Calculated properties

With r²SCAN, we obtain for an O vacancy with added H and F near the interface of SiO2 on Si0.75Ge0.25(001) strained to Si (d_int = 0.3 Å (in Si₀.₇₅Ge₀.₂₅, from interface #1)) (remark: one site in one model; this method missed its lab check) an equilibrium Si-H bond length, charge state 0 of 1.474 angstrom, a harmonic-approximation Si-H stretch wavenumber ν̃ at q = 0 of 2257 1/cm, an anharmonic Si-H stretch vibration wavenumber, q = 0 of 2190 1/cm, a harmonic Si-D stretching-mode wavenumber in the 0 charge state of 1624 1/cm and an anharmonic Si-D stretch wavenumber at charge state 0 of 1589 1/cm.
Calculations on an O vacancy with added H and OH near the interface of SiO2 on Si(001) (model 3) (depth in a-SiO₂ = 1.8 Å, relative to interface 1) with r²SCAN (remark: one site in one model; its depth differs with its charge; this method missed its lab check) yield an equilibrium Si-H bond length, charge state 0 of 1.488 angstrom, a harmonic-approximation Si-H stretch wavenumber ν̃ at q = 0 of 2187 1/cm, an anharmonic Si-H stretch vibration wavenumber, q = 0 of 2120 1/cm, a harmonic Si-D stretching-mode wavenumber in the 0 charge state of 1574 1/cm and an anharmonic Si-D stretch wavenumber at charge state 0 of 1539 1/cm.